Crystal & System & Method & Remark & Result \\
\hline
SiO₂(101) (α-cristobalite, single SiOH: 4.9 nm⁻²) & C atom (in C7H9Ru; bonded to 3 H and C) of the adsorbed product of the step O-H* + Ru(EtCp)(dmpd) → O-Ru(EtCp)* + Hdmpd (dmpd = 2,4-dimethylpentadienyl), θ = 0.61 nm⁻² & r2SCAN ΔSCF on r2SCAN+rVV10 geometries & its lab check passed, but had no case like this; the product may have lower forms & C 1s binding energy (referenced to the vacuum level of the adsorbate-free surface, calibrated to one measured line) 290.15 eV \\
β-Si₃N₄ (0001) with surface densities of 6.0 nm⁻² for NH₂ and 6.0 nm⁻² for NH & C atom (in C7H9Ru; bonded to 2 H and 2 C) of the adsorbed product of the step N-H* + Ru(EtCp)2 → N-Ru(EtCp)* + EtCpH, θ = 0.67 nm⁻² & HSE06 ΔSCF on r2SCAN+rVV10 geometries & its lab check passed, but had no case like this; the product may have lower forms & C 1s binding energy (referenced to the vacuum level of the adsorbate-free surface, calibrated to one measured line) 289.45 eV \\
OH-terminated amorphous Al₂O₃ (7.2 OH nm⁻²) & C atom (in C2H2; bonded to H and C, and to O of the surface) of reacted C2H2 (turned into C2H3O (with OH from the slab, on Al)), θ = 0.90 nm⁻² & HSE06 ΔSCF on r2SCAN+rVV10 geometries & one small patch, and a learned potential made the glass; the surface is metastable, as it has a lower form; other products may be lower & C 1s binding energy (referenced to the vacuum level of the adsorbate-free surface, calibrated to one measured line) 291.05 eV \\
Cl-terminated Si(100)-(2×1) (one Cl per dimer atom) & C atom (in C2H6In; bonded to 3 H and In; one of 2 alike) of reacted InMe3 (split into C2H6ClIn (with Cl from the slab, with no bond to the surface) and CH3 (on Si)), θ = 0.85 nm⁻² & HSE06 ΔSCF on r2SCAN+rVV10 geometries & its lab check passed, but had no case like this; other products may be lower & C 1s binding energy (referenced to the vacuum level of the adsorbate-free surface, calibrated to one measured line) 289.18 eV \\
clean Mo(110) & C atom (in C4H4S; bonded to H and 2 C, and to Mo of the surface; C-C 1.43 to 1.44 Å, C-surface Mo 2.25 Å) of reacted thiophene (rearranged), θ = 0.89 nm⁻² & r2SCAN ΔSCF on r2SCAN+rVV10 geometries & its lab check passed, but had no case like this; other products may be lower & C 1s core-electron binding energy (CEBE) from EF on a scale anchored to one measured line 284.27 eV \\
Ir(111), with a quarter layer of O in fcc hollows (2×2) & C atom (bonded to 2 H and 2 C; one of 2 alike) of intact adsorbed BuSH, coverage 0.98 per nm² & PBEsol ΔSCF on r2SCAN+rVV10 geometries & its lab check passed, but had no case like this; the hole is probably overscreened in this small cell & C 1s core-electron binding energy (CEBE) from EF on a scale anchored to one measured line 284.41 eV \\
hydroxylated monoclinic HfO₂ (-111) facet with 2.3 terminal OH and 2.3 μ-OH groups per nm² & C atom (in C4H10Al; bonded to 2 H, C and Al; C-C 1.54 Å, C-Al 1.97 Å) of the adsorbed product of the step O-H* + AlEt3 → O-AlEt2* + C2H6, θ = 0.76 nm⁻² & HSE06 ΔSCF on r2SCAN+rVV10 geometries & its lab check passed, but had no case like this; the product may have lower forms & C 1s binding energy (referenced to the vacuum level of the adsorbate-free surface, calibrated to one measured line) 288.35 eV \\
Ru(0001) with one hcp-bound O atom per four top-layer Ru atoms (2×2 periodicity) & C atom (bonded to H, 2 C and Hf; one of 10 alike) of intact adsorbed HfCp2Me2, θ = 0.99 nm⁻² & r2SCAN ΔSCF on r2SCAN+rVV10 geometries & its lab check passed, but had no case like this; at best metastable, as a reacted form is lower; the hole is probably overscreened in this small cell & C 1s core-electron binding energy (CEBE) from EF on a scale anchored to one measured line 285.31 eV \\
clean (100)-oriented TiN surface & C atom (bonded to 3 H and N; one of 6 alike) of intact adsorbed SiH(NMe2)3, θ = 0.86 nm⁻² & r2SCAN ΔSCF on r2SCAN+rVV10 geometries & its lab check passed, but had no case like this; the hole is probably overscreened in this small cell & C 1s core-electron binding energy (CEBE) from EF on a scale anchored to one measured line 286.65 eV \\
clean (110)-oriented NiAl surface & C atom (bonded to 3 H and C; one of 2 alike) of intact adsorbed SiH3(NEt2), θ = 1.08 nm⁻² & RPBE ΔSCF on r2SCAN+rVV10 geometries & its lab check passed, but had no case like this; the hole is probably overscreened in this small cell & C 1s core-electron binding energy (CEBE) from EF on a scale anchored to one measured line 285.07 eV \\
gaseous bis(tert-butylimido)bis(dimethylamido)tungsten (W(NtBu)2(NMe2)2) & C atom (bonded to 3 H and N; one of 4 alike), isolated gas-phase molecule & r2SCAN ΔSCF on r2SCAN+rVV10 geometries & its lab check passed, but lacked some of these elements & C 1s core ionization energy (vacuum-level reference, calibrated using one measured peak) 290.86 eV; C 1s BE shift from C with 4 bonded H neighbors in CH₄ vapor 0.02 eV; C 1s BE shift, initial-state part (reference: C bonded to 4 H in gas-phase CH₄) 1.01 eV; C 1s core-level shift minus its initial-state part, relative to C bonded to 4 H in gas-phase CH₄ -0.99 eV \\
clean W(110) & C atom (in C6H18N3Ti; bonded to 3 H and N; one of 6 alike) of the adsorbed product of the step Ti(NMe2)4 → Ti(NMe2)3* + NMe2*, θ = 0.88 nm⁻² & r2SCAN ΔSCF on r2SCAN+rVV10 geometries & its lab check passed, but had no case like this; the product may have lower forms & C 1s core-electron binding energy (CEBE) from EF on a scale anchored to one measured line 285.27 eV \\
clean Rh(111) & C atom (bonded to 3 H and N; one of 6 alike) of intact adsorbed ZrCp(NMe2)3, θ = 1.01 nm⁻² & r2SCAN ΔSCF on r2SCAN+rVV10 geometries & its lab check passed, but had no case like this & C 1s core-electron binding energy (CEBE) from EF on a scale anchored to one measured line 285.45 eV \\
pristine am-InGaZnO₄ surface & C atom (in C3H9Si; bonded to 3 H and Si; one of 3 alike) of reacted SiMe3Cl (split into C3H9Si (on O) and Cl (on Zn)), θ = 0.86 nm⁻² & PBEsol ΔSCF on r2SCAN+rVV10 geometries & its lab check passed, but had no case like this; one small patch, and a learned potential made the glass; other products may be lower & C 1s binding energy (referenced to the vacuum level of the adsorbate-free surface, calibrated to one measured line) 290.19 eV \\
gaseous tetrakis(tert-butoxo)zirconium (Zr(OtBu)4) & C atom (bonded to O and 3 C; one of 4 alike), isolated gas-phase molecule & PBEsol ΔSCF on r2SCAN+rVV10 geometries & its lab check passed, but lacked some of these elements & C 1s core ionization energy (vacuum-level reference, calibrated using one measured peak) 291.79 eV; C 1s BE shift from C with 4 bonded H neighbors in CH₄ vapor 0.95 eV \\
bare NiSi(010), in the setting Pnma, whose b is the shortest axis & C atom (bonded to 2 H, O and C) of intact adsorbed EtOH, coverage 0.89 per nm² & PBEsol ΔSCF on r2SCAN+rVV10 geometries & its lab check passed, but had no case like this; the thin slab distorts; the surface is metastable, as it has a lower form & C 1s core-electron binding energy (CEBE) from EF on a scale anchored to one measured line 286.95 eV \\
hydroxylated bixbyite In₂O₃(111) surface with 3.4 bridging OH groups per nm² & C atom (in C2H5S; bonded to 3 H and C) of reacted EtSH (split into C2H5S (on In) and H (on O)), θ = 0.56 nm⁻² & HSE06 ΔSCF on r2SCAN+rVV10 geometries & its lab check passed, but had no case like this; other products may be lower & C 1s binding energy (referenced to the vacuum level of the adsorbate-free surface, calibrated to one measured line) 289.36 eV \\